Calculated properties

formula & case & theory & shortest S–Co interatomic distance [Å] & shortest S–Si interatomic distance [Å] & net atomic charge of the S solute from Bader analysis [e] & dilation normal to the GB plane relative to the clean GB [Å] \\
\hline
S substituting for Co at the Σ3 (112)[1-10] symmetric tilt grain boundary in fluorite CoSi2 & 2.89 solute atoms per nm² & r²SCAN & 2.24 & 2.36 & -1.34 & 0.12 \\